Simulation summary

Zr-V-Mn-Al compound Zr₂V₂MnAl (Cmcm)
functional: DFT-r2SCAN
net magnetic moment: 0.00 μB/atom

RbOsCl6 (F-43m)
functional: r²SCAN+rVV10
largest atomic moment: 1.64 μB
magnetisation: 0.00 T
lead of parallel spins over the best other order: -22 meV per magnetic atom

Tl2HgF4 (Cmmm)
functional: r²SCAN+rVV10
density: 7.23 g/cm³
energy above competing phases: 105 meV/atom
cohesive energy: 3.00 eV/atom

LiSrCl₃ (lithium strontium chloride) (P6₃/mmc)
functional: r²SCAN+rVV10
net magnetic moment: 0.00 μB/atom